DFT results

Task: estimate the r2SCAN+rVV10 result for a free-standing (011) slab of monoclinic (P21/c) HfO2 with 5 cation layers (bare) (remark: the same calculation in HSE06 missed its lab check; the k-mesh can miss a band edge).
Answer: bulk-referenced IP of the surface with the higher vacuum energy 7.01 eV and ionization energy from the bulk VBM at the surface with the lower vacuum level 6.43 eV

Task: estimate the one-shot HSE06 on r2SCAN+rVV10 orbitals and geometries result for a polar o-phase (Pca21) ZrO2 (011) film with 8 layers of metal ions and vacuum on both sides (polar axis c, at +1.5% biaxial strain, bare, faces named by its polarization as cut) (remark: not checked against measurements; the film left that phase as it relaxed, and what it became depends on the search; the k-mesh can miss a band edge).
Answer: ionization potential E_vac − E_VBM at the positively polarized surface 7.05 eV, ionisation energy I of the surface with negative bound charge 7.04 eV, χ (P⁺ surface) 1.63 eV, E_vac − E_CBM at the negative polar face 1.62 eV and calculated bandgap (counting any surface states) 5.4 eV

Q: What does HSE06 on r2SCAN+rVV10 geometries give for a free-standing (110) slab of monoclinic (P21/c) Hf0.5Zr0.5O2 with 8 cation layers (Hf and Zr in alternate planes, at -3% biaxial strain, bare) (remark: not checked against measurements; the k-mesh can miss a band edge)?
A: The ionisation energy on the higher-vacuum-level side is 6.53 eV, the ionization energy of the surface with the lower vacuum level is 6.49 eV, the EA (higher-vacuum-level surface) is 1.51 eV, the electron affinity of the surface with the lower vacuum level is 1.47 eV and the calculated bandgap (counting any surface states) is 5.0 eV.